{"compound": "Si(110) with a monolayer of H (one on each outermost Si atom)", "system": "etch step (*Si)(*SiH)SiF2 + F2(g) → (*Si)SiF3 + *SiHF (F2 breaking the Si-Si chain bond; once the site has reacted with 1 HF), 1.25 nm² surface cell", "method": "r2SCAN+rVV10", "remark": "its k-points omit Γ, so the gap may be too wide", "slab valence band maximum (VBM) including surface states, relative to vacuum, before reaction [eV]": -5.50, "slab conduction band minimum (CBM) including surface states, relative to vacuum, before reaction [eV]": -3.45}
{"compound": "InGaZnO₄ (amorphous, OH coverage 6.9 nm⁻²)", "system": "reaction O-H* + SiH2I2 → O-SiH2I* + HI (first ligand exchange), 1.16 nm² supercell", "method": "r2SCAN+rVV10", "remark": "one patch of a glass that a learned potential made", "highest occupied orbital energy E_HOMO of the unreacted slab (vacuum level at zero) [eV]": -5.86, "lowest unoccupied orbital energy of the unreacted slab on the vacuum scale [eV]": -3.99, "highest occupied level of the slab relative to the vacuum level after the reaction and removal of any gaseous product [eV]": -6.06, "post-reaction slab LUMO (vs. vacuum, any volatile product removed) [eV]": -4.25}
{"compound": "Si₀.₅Ge₀.₅(100)(2×1) with two Cl per dimer (one on each atom)", "system": "etch step (*Ge)(*Si)(*SiCl)GeCl + H(g) → (*Si)(*SiCl)GeHCl + *Ge• (H• breaking the Ge-Ge back bond), at a site with one Ge that starts bonded to Cl at 2.16, Si at 2.40, Si at 2.47 and Ge at 2.44 Å, whose 2.44 Å bond breaks, 1.22 nm² cell", "method": "r2SCAN+rVV10", "remark": "its k-points omit Γ, so the gap may be too wide; one random arrangement of the alloy", "slab valence band maximum (VBM) including surface states, relative to vacuum, before reaction [eV]": -6.30, "slab conduction band minimum (CBM) including surface states, relative to vacuum, before reaction [eV]": -4.82}
{"compound": "α-cristobalite SiO2(101) with 4.9 single silanols per nm²", "system": "reaction O-H* + SiCl4 + NMe3 → O-SiCl3* + NMe3·HCl (first ligand exchange), 1.63 nm² cell", "method": "r2SCAN+rVV10", "highest occupied orbital energy E_HOMO of the unreacted slab (vacuum level at zero) [eV]": -8.31, "lowest unoccupied orbital energy of the unreacted slab on the vacuum scale [eV]": -1.59, "highest occupied level of the slab relative to the vacuum level after the reaction and removal of any gaseous product [eV]": -8.08, "post-reaction slab LUMO (vs. vacuum, any volatile product removed) [eV]": -1.61}
{"compound": "bare monoclinic HfO2(-111)", "system": "reaction Si2Cl6 → SiCl3* + SiCl3* (dissociative adsorption; SiCl3 = trichlorosilyl), 1.31 nm² cell", "method": "r2SCAN+rVV10", "highest occupied orbital energy E_HOMO of the unreacted slab (vacuum level at zero) [eV]": -6.86, "lowest unoccupied orbital energy of the unreacted slab on the vacuum scale [eV]": -2.34, "highest occupied level of the slab relative to the vacuum level after the reaction and removal of any gaseous product [eV]": -2.99, "post-reaction slab LUMO (vs. vacuum, any volatile product removed) [eV]": -2.41}